formula, space group, system, functional, lowest zone-center optical phonon frequency (negative if imaginary) [cm-1]
ordered Al₀.₇₅In₀.₂₅N, P4̄3m, at a pressure of 1.5 GPa, PBE, 192.6
Ag₄SrP₂, R3̄m, -, MACE-MPA-0 (machine-learned potential), 58.03
ordered PbGe₀.₂₅Sn₀.₇₅, Cm, -, MACE-MPA-0 (machine-learned potential), 20.59
HfZrS2Se2, C2, -, PET-OMat-S (machine-learned potential), 40.51
SbTaBr₈, P2/m, -, optB88-vdW, -30.43
Mo2Te3S, -, "sheet, +4.8% biaxial strain in its plane", LDA, 80.20
Sn2Ge3Si3, P3m1, at 8 GPa, LDA, 33.05
Fe₄Co₃Ni, P4/mmm, -, PET-OMat-S (machine-learned potential), 120.3
cubic KNbO₃, -, keeping the AgNbO₃ lattice, revPBE, -228.2
4H-Ge, P6₃/mmc, -1.5% equibiaxial strain in (101̄0), Tersoff (force field), 74.23
InS, Pnnm, -, PBE, 38.38
B2 IrAl, -, "ε_[111] = -2%, uniaxial", MACE-MPA-0 (machine-learned potential), 250.7